formula	system	functional	shortest silver-tungsten distance [Å]	QTAIM (Bader) atomic charge of the Ag solute [e]	additional expansion perpendicular to the boundary plane vs. the clean boundary [Å]
Ag at the (310)[001] Σ5 STGB of bcc W	replacing W, 3.15 solute atoms per nm²	r2SCAN	2.59	-0.52	0.04